compound & space group & case & method & remark & result \\
\hline
ordered W$_{1.5}$Mo$_{1.5}$Pt & P$\bar{4}$m2 & - & DFT-PBEsol & - & density of states N(E) averaged over approximately E$_F$ ± 0.4 eV 0.794 states/eV per atom \\
CaCu5-type LaNi5 & P6/mmm & Zn substituting for Ni (6-fold site), 10% Zn & DFT-PBEsol & doubtful: the average over energy may be far from the value at the Fermi level itself, and can even change the other way & density of states N(E) averaged over approximately E$_F$ ± 0.4 eV 1.041 states/eV per atom \\
strontium gold aluminum antimonide Sr$_2$Au$_3$Al$_4$Sb & P$\bar{4}$m2 & neutral H in an interstitial position (H$_{i}$), simulation box of 30 atoms & MS1 & - & density of states N(E) averaged over approximately E$_F$ ± 0.4 eV 0.378 states/eV per atom \\
In3Se4 & R-3m & Mn substituting for In (3-fold site), 1 in 12 & rVV10 & - & density of states N(E) averaged over approximately E$_F$ ± 0.4 eV 0.212 states/eV per atom; spin polarization near the Fermi level 9.59 %; total spin moment per cell 4.793 μB; maximum site-projected spin moment 4.176 μB \\
rhodium nickel silicide RhNiSi$_2$ & P4mm & Si-site Sb (Sb$_{Si}$) (next to 4 Ni, 2 Rh and 4 Si), 1/16 substitution & r2SCAN+rVV10 & - & density of states N(E) averaged over approximately E$_F$ ± 0.4 eV 0.311 states/eV per atom \\
TiNb$_5$Mo$_6$ intermetallic & Immm & neutral antisite Nb on the Mo sublattice (Nb$_{Mo}$) (next to 6 Nb and 2 Ti), simulation box of 24 atoms & DFT-HSE06 & - & density of states N(E) averaged over approximately E$_F$ ± 0.4 eV 0.780 states/eV per atom \\
lanthanum rhodium silicide LaRhSi & P2$_1$3 & Si-site Ga (Ga$_{Si}$), 1/8 substitution & DFT-HSE06 & - & density of states N(E) averaged over approximately E$_F$ ± 0.4 eV 0.398 states/eV per atom \\
lanthanum zinc germanide La$_2$Zn$_3$Ge & Pmm2 & Zn-site Ag (Ag$_{Zn}$) (next to 2 Ge and 1 Zn), 1/12 substitution & DFT-HSE06 & - & density of states N(E) averaged over approximately E$_F$ ± 0.4 eV 0.618 states/eV per atom \\
zirconium aluminum nitride Zr$_4$AlN$_2$ & Cmcm & N-site P (P$_{N}$), doped with 25% phosphorus & DFT (LDA) & - & density of states N(E) averaged over approximately E$_F$ ± 0.4 eV 0.442 states/eV per atom \\
strontium magnesium palladium phosphide SrMgPd$_5$P$_2$ & P4/mmm & - & DFT-HSE06 & - & density of states N(E) averaged over approximately E$_F$ ± 0.4 eV 0.221 states/eV per atom \\
L12 PtCu$_3$ & - & Cu-site Ta (Ta$_{Cu}$), 1/24 substitution & DFT-PBEsol & - & density of states N(E) averaged over approximately E$_F$ ± 0.4 eV 0.333 states/eV per atom \\
NiAu5In4 & P-1 & - & r2SCAN+SOC & - & density of states N(E) averaged over approximately E$_F$ ± 0.4 eV 0.383 states/eV per atom \\
Pt$_7$PdGe$_2$Si$_6$ & Pm & neutral native Pt interstitial (Pt$_{i}$), simulation box of 32 atoms & MS1 & - & density of states N(E) averaged over approximately E$_F$ ± 0.4 eV 0.249 states/eV per atom \\
Sc$_{15}$Mo$_3$N$_{16}$F$_2$ & P$\bar{1}$ & two dopants in close proximity & DFT-PBEsol & - & density of states N(E) averaged over approximately E$_F$ ± 0.4 eV 0.294 states/eV per atom; binding energy E$_b$ of the defect pair (negative for attraction) 0.583 eV \\
silver tin antimonide Ag$_2$SnSb & P2$_1$/m & neutral H in an interstitial position (H$_{i}$), simulation box of 32 atoms & DFT-PBEsol & - & density of states N(E) averaged over approximately E$_F$ ± 0.4 eV 0.368 states/eV per atom \\
WMo2Ge3Si3 & Cm & - & DFT-r2SCAN & - & density of states N(E) averaged over approximately E$_F$ ± 0.4 eV 0.140 states/eV per atom \\
AlB2-type yttrium disilicide & - & Y-site Gd (Gd$_{Y}$), 1/8 substitution & DFT-PBEsol & - & density of states N(E) averaged over approximately E$_F$ ± 0.4 eV 0.537 states/eV per atom; spin polarization near the Fermi level -2.44 %; total spin moment per cell 6.658 μB; maximum site-projected spin moment 6.880 μB \\
Ti$_2$MoAl intermetallic & P4/mmm & - & DFT-r2SCAN & - & density of states N(E) averaged over approximately E$_F$ ± 0.4 eV 0.663 states/eV per atom \\
Hf2ZrVS8 & P2/m & Cl substituting for S (next to 2 Hf and 1 V), 1 in 16 & rVV10 & - & density of states N(E) averaged over approximately E$_F$ ± 0.4 eV 0.258 states/eV per atom; spin polarization near the Fermi level 89.38 %; total spin moment per cell 3 μB; maximum site-projected spin moment 1.497 μB \\
trigonal Nb2MoCN2 & P3m1 & - & r2SCAN+rVV10 & - & density of states N(E) averaged over approximately E$_F$ ± 0.4 eV 0.202 states/eV per atom \\
Y$_4$TeSe$_2$ & R$\bar{3}$m & neutral Y vacancy defect (Vac$_{Y}$) (6-fold site), simulation box of 28 atoms & DFT-HSE06 & - & density of states N(E) averaged over approximately E$_F$ ± 0.4 eV 0.490 states/eV per atom \\
Pd4Si & Fdd2 & Ge substituting for Si, 12.5% Ge & DFT-HSE06 & doubtful: the cells may differ in a second way, such as a distortion that only some of them made, so their differences needn't come from the stated change & density of states N(E) averaged over approximately E$_F$ ± 0.4 eV 0.319 states/eV per atom \\
vanadium rhodium silicide V$_5$RhSi$_2$ & P$\bar{4}$m2 & - & rev-vdW-DF2 & - & density of states N(E) averaged over approximately E$_F$ ± 0.4 eV 0.685 states/eV per atom \\
Zr$_2$Co intermetallic & I4/mcm & Zr-site Hf (Hf$_{Zr}$), 1/16 substitution & DFT-PBEsol & - & density of states N(E) averaged over approximately E$_F$ ± 0.4 eV 1.178 states/eV per atom \\